Calculated properties

bare TiN(100), reaction [C6H5N]H* + Ru(EtCp)(NC4H4) → [C6H5N]Ru(NC4H4)* + EtCpH (Ru(EtCp)(NC4H4) = (ethylcyclopentadienyl)(pyrrolyl)ruthenium) at a full inhibitor layer of aniline (bound by aniline → C6H6N* + ½ H2; 4.5 per nm²), less one molecule per cell,, 1.78 nm² cell, gas at 10 Pa | transition-state theory on optB88-vdW//r2SCAN+rVV10 (remark: not checked against measurements; from a constrained structure, not a true saddle; the final products' energy is unknown; with estimated vibrations) | common logarithm of the net per-site reaction rate in s⁻¹ at 150 °C, competition from other reactions ignored: -28.1 | common logarithm of the net per-site reaction rate in s⁻¹ at 250 °C, competition from other reactions ignored: -22.9 | common logarithm of the net per-site reaction rate in s⁻¹ at 350 °C, competition from other reactions ignored: -19.3
amorphous SiO2 with 4.1 OH per nm², reaction O-H* + Si(NCO)4 → O-Si(NCO)3* + HNCO at a full inhibitor layer of (dimethylamino)trimethylsilane (bound by SiMe3(NMe2) + H* → SiC3H9* + C2H7N; 2.8 per nm²), 1.45 nm² cell | r2SCAN+rVV10 (remark: one patch of a glass that a learned potential made; the slab has a lower form) | H–N distance of the forming or breaking bond in the activated complex: 1.17 angstrom | Si–O distance of the forming or breaking bond in the activated complex: 1.81 angstrom | O–H distance of the forming or breaking bond in the activated complex: 1.30 angstrom | Si–N distance of the forming or breaking bond in the activated complex: 1.98 angstrom
bare Ru(0001), H2O adsorbed on a full inhibitor layer of methanethiol (bound by MeSH → CH3S* + ½ H2; 6.3 per nm²), 1.57 nm² cell | optB88-vdW//r2SCAN+rVV10 (remark: r2SCAN+rVV10 missed its lab check on layers' densities and losses) | molecular adsorption energy (negative if bound): -0.45 eV
amorphous HfO$_2$ film surface with an areal OH density of 6.7/nm², tetrakis(dimethylamido)hafnium adsorbed on a full inhibitor layer of phenylphosphonic acid (bound by PhPO3H2 + OH* → PC6H5O3* + H* + H2O; 3.3 per nm²), less one molecule per cell,, 10 Pa gas pressure, 1.19 nm² cell | transition-state theory on r2SCAN+rVV10 (remark: not checked against measurements; one patch of a glass that a learned potential made; with estimated vibrations) | log10 θ$_{eq}$ of the intact molecule at 250 °C, neglecting reactions: -7.2
amorphous Al$_2$O$_3$ slab terminated by 7.2 F per nm², reaction F* + Hf(MeCp)2Me(OMe) → Me* + Hf(MeCp)2F(OMe) (Hf(MeCp)2Me(OMe) = methoxo(methyl)bis(methylcyclopentadienyl)hafnium), 2.22 nm² of surface per supercell | rev-vdW-DF2//r2SCAN+rVV10 (remark: not checked against measurements; one patch of a glass that a learned potential made; other bonds change too; the slab has a lower form) | ΔE, separated reactants → separated products: -0.08 eV | desorption energy of the gaseous by-product: 1.00 eV
amorphous MoO3 with 4.1 OH per nm² (a model of molybdenum's native oxide), carrying the product of Mo(MeCp)(CO)2(NO) → Mo(MeCp)(CO)(NO)* + CO, reaction Mo(MeCp)(CO)(NO)* + H2 → MoH(MeCp)(CO)(NO)* + H* (with that H on an atom that held the fragment, with further changes of bonds), 10 Pa gas pressure, 1.46 nm² cell | transition-state theory on rev-vdW-DF2//r2SCAN+rVV10 (remark: not checked against measurements; a spin crossing wasn't calculated; one patch of a glass that a learned potential made; other bonds change too; the precursor's own reaction is doubtful; the product can fall back, so it assumes a further step that takes 1 s) | common logarithm of the net per-site reaction rate in s⁻¹ at 150 °C, competition from other reactions ignored: -10.1 | common logarithm of the net per-site reaction rate in s⁻¹ at 250 °C, competition from other reactions ignored: -10.3 | common logarithm of the net per-site reaction rate in s⁻¹ at 350 °C, competition from other reactions ignored: -10.4 | common logarithm of the net per-site reaction rate in s⁻¹ at 450 °C, competition from other reactions ignored: -10.5
a-Si$_3$N$_4$ with 4.3 NH$_2$/nm² and 4.3 NH/nm², reaction [C5H7O2]* + Ru(cymene)(chd) → [C5H7O2]Ru(cymene)* + chd (Ru(cymene)(chd) = (1,3-cyclohexadiene)(p-cymene)ruthenium) at a full inhibitor layer of acetylacetone (enol) (bound by Hacac + NH2* → C5H7O2* + NH3; 3.4 per nm²), 10 Pa gas pressure, 1.16 nm² cell | transition-state theory on rev-vdW-DF2//r2SCAN+rVV10 (remark: not checked against measurements; its edge-sharing tetrahedra may be unusually reactive; no saddle was found; one patch of a glass that a learned potential made; the products lie above the transition state; the slab has a lower form; with estimated vibrations) | log10 of the reaction probability per surface collision at 250 °C: -22.2
clean Cu(111), (1-ethyl-1,4-cyclohexadiene)(ethylbenzene)ruthenium adsorbed on a full inhibitor layer of pyridine (bound by pyridine → C5H4N* + ½ H2; 4.7 per nm²), 10 Pa gas pressure, 1.48 nm² cell | transition-state theory on r2SCAN+rVV10 (remark: not checked against measurements; with estimated vibrations) | log10 θ$_{eq}$ of the intact molecule at 250 °C, neglecting reactions: -9.2
OH-terminated hexagonal La$_2$O$_3$(0001) at a coverage of 10.0 OH nm⁻², reaction [C4H9S]* + Hf(NMe2)4 → NMe2* + [C4H9S]Hf(NMe2)3 (Hf(NMe2)4 = tetrakis(dimethylamido)hafnium) at a full inhibitor layer of butanethiol (bound by BuSH + OH* → C4H9S* + H2O; 5.8 per nm²), less one molecule per cell,, 10 Pa gas pressure, 1.20 nm² cell | transition-state theory on HSE06-D3(BJ)//r2SCAN+rVV10 (remark: not checked against measurements; from a constrained structure, not a true saddle; other bonds change too; the final products' energy is unknown; the slab has a lower form; the surface has many forms, and lower ones may exist; with estimated vibrations) | common logarithm of the net per-site reaction rate in s⁻¹ at 150 °C, competition from other reactions ignored: -50.1 | common logarithm of the net per-site reaction rate in s⁻¹ at 250 °C, competition from other reactions ignored: -42.0 | common logarithm of the net per-site reaction rate in s⁻¹ at 350 °C, competition from other reactions ignored: -36.6
Cu2O(100) with 5.6 bridging OH per nm² (a model of copper's native oxide), reaction [C5H7O2]* + HfCl4 → Cl* + [C5H7O2]HfCl3* at a full inhibitor layer of acetylacetone (enol) (bound by Hacac + OH* → C5H7O2* + H2O; 2.8 per nm²), less one molecule per cell,, 1.43 nm² cell | HSE06-D3(BJ)//r2SCAN+rVV10 (remark: not checked against measurements; in the adsorbed product the ligand only bridges to the surface) | energy change of reaction from isolated reactants to adsorbed products: -1.59 eV
clean W(110), reaction MoO2(acac)2 → C10H13MoO6* + H* (by C-H scission; MoO2(acac)2 = bis(acetylacetonato)dioxomolybdenum) at a full inhibitor layer of butanethiol (bound by BuSH → C4H9S* + ½ H2; 6.1 per nm²), 1.48 nm² of surface per supercell | r2SCAN+rVV10 (remark: not checked against measurements; from a constrained structure, not a true saddle) | TS energy relative to separated reactants: 5.69 eV | barrier height measured from the adsorbed state: 6.39 eV | transition-state destabilization by the inhibitor (positive if raised), inhibited minus uninhibited surface at their respective best sites: 11.99 eV
4H-SiC(0001) surface with one OH group bonded to each topmost Si, reaction O-H* + HfCp(NMe2)3 → O-Hf(NMe2)3* + CpH (HfCp(NMe2)3 = (cyclopentadienyl)tris(dimethylamido)hafnium), 0.98 nm² of surface per supercell | HSE06-D3(BJ)//r2SCAN+rVV10 (remark: r2SCAN+rVV10 missed its lab check on barriers; on the hexagonally stacked one of this polytype's two terraces; the saddle may be that of another motion) | barrier height measured from the adsorbed state: 2.10 eV | TS energy relative to separated reactants: 1.30 eV
clean Ir(111), full inhibitor layer of butanethiol (bound by BuSH → C4H9S* + ½ H2), 1.59 nm² supercell, coverage of 5.7 molecules/nm² | r2SCAN+rVV10 | average length of the S–Ir bonds anchoring the molecules to the surface: 2.39 angstrom | mean Bader (QTAIM) charge of a molecule's largest adsorbed fragment: -0.16 e | change in the surface-normal dipole moment per cell compared with the uninhibited surface, positive if its positive end is on the vacuum side: 2.10 e Å
dimerized (100) face of Si$_{0.5}$Ge$_{0.5}$ (2×1 reconstruction, every dimer atom singly H-terminated), reaction PH2(tBu) → PH2* + tBu* (opening one of the surface's Si-Ge bonds; PH2(tBu) = (tert-butyl)phosphine), 10 Pa gas pressure, 1.22 nm² cell | transition-state theory on optB88-vdW//r2SCAN+rVV10 (remark: r2SCAN+rVV10 missed its lab check on sticking probabilities; a lower path may exist; one random arrangement of the alloy; with estimated vibrations) | log10(k/s⁻¹) from the adsorbed state at 250 °C: -7.4
OH-terminated disordered RuO$_2$ layer on Ru(0001) at 3.8 OH/nm², modelling native ruthenium oxide, reaction Ru(tmm)(CO)3 → Ru(tmm)(CO)2* + CO (Ru(tmm)(CO)3 = tricarbonyl(trimethylenemethane)ruthenium) at a full inhibitor layer of pyridine (bound by pyridine → pyridine*; 1.9 per nm²), less one molecule per cell,, 10 Pa gas pressure, 1.57 nm² cell | transition-state theory on optB88-vdW//r2SCAN+rVV10 (remark: not checked against measurements; from a constrained structure, not a true saddle; its electronic state is in doubt; one patch of a glass that a learned potential made; the products lie above the transition state; with estimated vibrations) | common logarithm of the net per-site reaction rate in s⁻¹ at 150 °C, competition from other reactions ignored: -1.5 | common logarithm of the net per-site reaction rate in s⁻¹ at 250 °C, competition from other reactions ignored: -0.6 | common logarithm of the net per-site reaction rate in s⁻¹ at 350 °C, competition from other reactions ignored: -0.4
wurtzite-structure (B4) CoO(0001) with 5.7 bridging OH per nm², standing in for the native oxide of cobalt, reaction O-H* + MoO2Cl2 → O-MoO2Cl* + HCl at a full inhibitor layer of acetylacetone (enol) (bound by Hacac + OH* → C5H7O2* + H2O; 2.8 per nm²), 1.40 nm² of surface per supercell | r2SCAN+rVV10 (remark: not checked against measurements) | ΔE, separated reactants → separated products: -0.93 eV
clean Co(0001), reaction MoO2Cl2 → MoOCl2* + O* at a full inhibitor layer of butylphosphonic acid (bound by BuPO3H2 → PC4H10O3* + ½ H2; 5.4 per nm²), 1.47 nm² of surface per supercell | r2SCAN+rVV10 (remark: not checked against measurements; a higher saddle may lie on the way; an unconfirmed saddle; the inhibitors move aside, over an unknown barrier; the top may be a constrained point on the way into the layer) | TS energy relative to separated reactants: 2.28 eV | barrier height measured from the adsorbed state: 2.69 eV | transition-state destabilization by the inhibitor (positive if raised), inhibited minus uninhibited surface at their respective best sites: 4.28 eV
clean Rh(111), HfCl4 adsorbed on a full inhibitor layer of aniline (bound by aniline → C6H6N* + ½ H2; 3.0 per nm²), less one molecule per cell,, 0.99 nm² of surface per supercell | r2SCAN+rVV10 (remark: not checked against measurements; r2SCAN+rVV10's magnetism here may be an artefact; the inhibitors move aside, over an unknown barrier) | molecular adsorption energy (negative if bound): -1.95 eV
hydroxylated m-ZrO$_2$($\bar{1}$11) with 4.5 × 10¹⁴ bridging OH/cm², reaction Zr(NMe2)4 → Zr(NMe2)3* + NMe2* (Zr(NMe2)4 = tetrakis(dimethylamido)zirconium) at a full inhibitor layer of acetylacetone (enol) (bound by Hacac + OH* → C5H7O2* + H2O; 3.0 per nm²), 1.33 nm² of surface per supercell | optB88-vdW//r2SCAN+rVV10 (remark: not checked against measurements; from a constrained structure, not a true saddle) | TS energy relative to separated reactants: 3.13 eV | barrier height measured from the adsorbed state: 3.98 eV | transition-state destabilization by the inhibitor (positive if raised), inhibited minus uninhibited surface at their respective best sites: 4.56 eV
bare Pt(111), MoO2Cl2 adsorbed on a full inhibitor layer of butanal (bound by butanal → C4H7O* + ½ H2; 5.4 per nm²), 1.67 nm² cell, gas at 10 Pa | transition-state theory on r2SCAN+rVV10 (remark: not checked against measurements; the reference layer relaxed to a lower form; with estimated vibrations) | log10 θ$_{eq}$ of the intact molecule at 400 °C, neglecting reactions: -10.3
germanium (100) surface, 2×1 dimer reconstruction, with one hydrogen atom on each dimer atom, reaction Ge-H* + Si2H6 → Ge-SiH2(SiH3)* + H2, 1.28 nm² of surface per supercell | optB88-vdW//r2SCAN+rVV10 (remark: r2SCAN+rVV10 missed its lab check on barriers; other bonds change too) | barrier height measured from the adsorbed state: 1.55 eV | TS energy relative to separated reactants: 1.09 eV
clean Mo(110), reaction C2H5S* → C2H5* + S* at a full inhibitor layer of diethyl sulfide (bound by Et2S → C2H5S* + C2H5*; 2.6 per nm²), 1.54 nm² of surface per supercell | transition-state theory on r2SCAN+rVV10 (remark: this method missed its lab check on layers' densities and losses; other bonds change too; the loss may only thin the layer; the product can fall back, so it assumes a further step that takes 1 s; the products may lie far above their lowest places; the reference surface relaxed to a lower form; with estimated vibrations) | common logarithm of the net per-site reaction rate in s⁻¹ at 150 °C, competition from other reactions ignored: 6.9 | common logarithm of the net per-site reaction rate in s⁻¹ at 250 °C, competition from other reactions ignored: 5.7 | common logarithm of the net per-site reaction rate in s⁻¹ at 350 °C, competition from other reactions ignored: 4.8 | common logarithm of the net per-site reaction rate in s⁻¹ at 450 °C, competition from other reactions ignored: 4.1
a-TiO$_2$ (4.1 OH nm⁻²) bearing O-Ru(dmpd)* from O-H* + Ru(dmpd)2 → O-Ru(dmpd)* + Hdmpd, reaction Ru(dmpd)* + H2 → RuH* + Hdmpd, 10 Pa gas pressure, 1.46 nm² cell | transition-state theory on HSE06-D3(BJ)//r2SCAN+rVV10 (remark: not checked against measurements; one patch of a glass that a learned potential made; the precursor's own reaction is doubtful; the product can fall back, so it assumes a further step that takes 1 s; with estimated vibrations) | common logarithm of the net per-site reaction rate in s⁻¹ at 150 °C, competition from other reactions ignored: -7.5 | common logarithm of the net per-site reaction rate in s⁻¹ at 250 °C, competition from other reactions ignored: -8.3 | common logarithm of the net per-site reaction rate in s⁻¹ at 350 °C, competition from other reactions ignored: -8.8 | common logarithm of the net per-site reaction rate in s⁻¹ at 450 °C, competition from other reactions ignored: -9.3
silicon (100) surface, 2×1 dimer reconstruction, with one hydrogen atom on each dimer atom, reaction C4H10O3P* + H2 → BuPO3H2 + H* at a full inhibitor layer of butylphosphonic acid (bound by BuPO3H2 + H* → PC4H10O3* + H2; 5.1 per nm²), 10 Pa gas pressure, 1.18 nm² cell | transition-state theory on optB88-vdW//r2SCAN+rVV10 (remark: r2SCAN+rVV10 missed its lab check on layers' densities and losses; an upper limit; from a constrained structure, not a true saddle; with estimated vibrations) | Arrhenius activation energy referenced to the adsorbed state at 250 °C: 2.67 eV | log10(k/s⁻¹) from the adsorbed state at 250 °C: -14.8 | log10 of the reaction probability per surface collision at 250 °C: -26.8